{"formula": "Zn5MgS4Se2", "sg": "P3m1", "case": "under 3 GPa pressure", "xc": "AK13", "mean electron effective mass [m_e]": 0.31}